Within DFT-LDA, the (111) NiCu2 surface (Fm-3m) (19.0 Å film) (remark: doubtful: it includes the strain energy of another functional's geometry) is found to have a surface energy γ of 1.3 J m-2.

Within GGA-PBE, the (110) surface of InBTeF4 (F-43m) (10.9 Å film) (remark: doubtful: the cells may differ in a second way, such as a distortion that only some of them made, so their differences needn't come from the stated change) is found to have a surface energy γ of -0.8 J m-2.

the (010) lanthanum sulfide surface (Pnma) (6.1 Å film) was studied in PBEsol+D3 (remark: doubtful: it includes the strain energy of another functional's geometry), where its surface energy γ equals 1.2 J m-2.

Within GGA-PBE, the (100) MnP-type platinum monogermanide surface (Pnma) (5.8 Å film) is found to have a surface energy γ of 1.2 J m-2.

The (100) surface of rutile GeO2 (P42/mnm) (4.4 Å film) was studied in SevenNet-0+D3(BJ) (machine-learned potential), where its surface energy γ equals 1.1 J m-2.

Within RPBE+D3, the (0001) ilmenite-type magnesium metasilicate surface (9.1 Å film) (remark: doubtful: it includes the strain energy of another functional's geometry) is found to have a surface energy γ of 1.5 J m-2.

Within GGA-PBEsol, the (010) ordered Zr1.5Ti0.5N surface (Amm2) (7.7 Å film) (remark: doubtful: it includes the strain energy of another functional's geometry) is found to have a surface energy γ of 2.5 J m-2.

Within r2SCAN+rVV10, the (001) Pd3B surface (Pnma) (12.1 Å film) (remark: doubtful: it includes the strain energy of another functional's geometry) is found to have a surface energy γ of 1.8 J m-2.